Calculated properties

formula & symmetry & theory & electron effective mass m* [mₑ] \\
\hline
KLiAgVO4 & I-4 & optB88-vdW & 1.06 \\
ordered Cd0.25Zn0.75Te & Pmm2 & DFT (PBEsol) & 0.08 \\
Si3Ge2Sn & Cm & BLYP & 0.19 \\
HgZn4S2Te3 & Cm & DFT (PBEsol) & 0.07 \\